DFT results

Q: What does DFT-PBEsol give for ordered Rb0.5Li0.5HCl2 [I222, #23]?
A: The orientationally averaged effective hole mass (harmonic average) is 1.615 m₀, the GH is 6.42 GPa, the modulus of elasticity (Hill average) is 16.77 GPa, the VRH Poisson's ratio is 0.305, the longitudinal wave speed cL in a polycrystal is 3.230 km s⁻¹ and the polycrystalline transverse sound velocity is 1.709 km s⁻¹.

Task: estimate the r2SCAN+D3(BJ) result for Ag2Zn2TeO6 [C2/m].
Answer: orientationally averaged effective hole mass (harmonic average) 1.529 m₀

Q: What does DFT (LDA) give for lead titanate [P21/m, #11]?
A: The orientationally averaged effective hole mass (harmonic average) is 1.165 m₀.

Task: estimate the WC result for InSbNb2O8 [C2, #5].
Answer: orientationally averaged effective hole mass (harmonic average) 1.185 m₀

Q: What does DFT (r2SCAN) give for CdAg2SiTe4 [I-42m, #121]?
A: The orientationally averaged effective hole mass (harmonic average) is 0.201 m₀.

Task: estimate the DFT-PBEsol result for Al2InP3 [C2/m, #12] (remark: doubtful).
Answer: orientationally averaged effective hole mass (harmonic average) 0.331 m₀

Task: estimate the DFT (r2SCAN) result for AlCaAsO [P63mc, #186].
Answer: orientationally averaged effective hole mass (harmonic average) 0.347 m₀

Q: What does r2SCAN+D3(BJ) give for a 2D sheet of SrH2S2 [P-3m1, #164] (4L)?
A: The orientationally averaged effective hole mass (harmonic average) is 0.839 m₀.

Task: estimate the DFT (r2SCAN) result for In2Cd2O5 [R3m, #160].
Answer: orientationally averaged effective hole mass (harmonic average) 1.990 m₀

Task: estimate the PBEsol+D3 result for BiI2Br [P1, #1].
Answer: orientationally averaged effective hole mass (harmonic average) 1.080 m₀

Q: What does hybrid DFT (HSE06) give for YFeF6 [C2/m] (remark: doubtful)?
A: The orientationally averaged effective hole mass (harmonic average) is 3.404 m₀.

Q: What does r2SCAN+D3(BJ) give for a 2D sheet of antimony selenide [P21/c, #14] (1-layer)?
A: The orientationally averaged effective hole mass (harmonic average) is 0.452 m₀.

Q: What does DFT (r2SCAN) give for KAsSeO6 [P312, #149] (remark: doubtful)?
A: The orientationally averaged effective hole mass (harmonic average) is 5.079 m₀.

Task: estimate the DFT (r2SCAN) result for Al3PAs2 [C2, #5].
Answer: orientationally averaged effective hole mass (harmonic average) 0.298 m₀

Q: What does r2SCAN+D3(BJ) give for a 2D sheet of zirconium disulfide [R-3m, #166] (5L)?
A: The orientationally averaged effective hole mass (harmonic average) is 1.984 m₀.

Q: What does LAK give for ordered Mg0.25Cd0.625Hg0.125S [Fmm2, #42]?
A: The orientationally averaged effective hole mass (harmonic average) is 0.500 m₀.

Q: What does DFT (LDA) give for ordered Mg0.4Zn0.6S0.2Te0.8 [R3m, #160]?
A: The orientationally averaged effective hole mass (harmonic average) is 0.262 m₀, the GH is 19.09 GPa, the modulus of elasticity (Hill average) is 50.94 GPa, the C11 is 83.68 GPa and the C12 is 38.81 GPa.

Task: estimate the TASK result for Ir2SbAsS2 [P21, #4].
Answer: orientationally averaged effective hole mass (harmonic average) 0.480 m₀

Task: estimate the hybrid DFT (HSE06) result for Ba3AsPO2Se6 [P3m1, #156] (remark: doubtful).
Answer: orientationally averaged effective hole mass (harmonic average) 0.670 m₀

Task: estimate the DFT (r2SCAN) result for ordered Cd0.8Hg0.2Te0.2S0.2Se0.6 [Pm, #6].
Answer: orientationally averaged effective hole mass (harmonic average) 0.159 m₀ and Cd4HgS2Se3–Cd4HgTe2Se3 mixing energy (R3m endmembers as reference) 0.066 meV atom⁻¹

Task: estimate the DFT-PBEsol result for ordered LiCdInTe2.5Se0.5 [P1, #1].
Answer: orientationally averaged effective hole mass (harmonic average) 0.284 m₀, GH 11.85 GPa, modulus of elasticity (Hill average) 31.42 GPa, highest Gamma-point phonon wavenumber of the calculated cell 389.1 1/cm, LiCdInSe3–LiCdInTe3 mixing energy (Cm endmembers as reference) -4.709 meV atom⁻¹ and VRH Poisson's ratio 0.325

Q: What does r2SCAN+D3(BJ) give for a 2D sheet of SiAsS [P-1, #2] (1-layer)?
A: The orientationally averaged effective hole mass (harmonic average) is 1.400 m₀.

Task: estimate the DFT (r2SCAN) result for ordered Al2Se2Te0.5S0.5 [Pmm2, #25].
Answer: orientationally averaged effective hole mass (harmonic average) 1.550 m₀

Q: What does DFT (r2SCAN) give for Nb2Mg3CaN6 [P1, #1]?
A: The orientationally averaged effective hole mass (harmonic average) is 0.679 m₀, the GH is 63.87 GPa, the modulus of elasticity (Hill average) is 166.8 GPa, the Ca2NbN3–Mg2NbN3 mixing energy (C2/c endmembers as reference) is 37.63 meV atom⁻¹, the VRH Poisson's ratio is 0.305 and the longitudinal wave speed cL in a polycrystal is 7.498 km s⁻¹.